DFT results

Task: estimate the HSE06 result for CuSiZr(001) surface [Pnma] (10.8 Å film).
Answer: electronic DOS in a window of about ±0.2 eV centered on the Fermi energy 0.422 states/eV per atom

Task: estimate the r²SCAN result for MoNb2Ti(110) surface [F-43m] (6.8 Å film).
Answer: electronic DOS in a window of about ±0.2 eV centered on the Fermi energy 1.330 states/eV per atom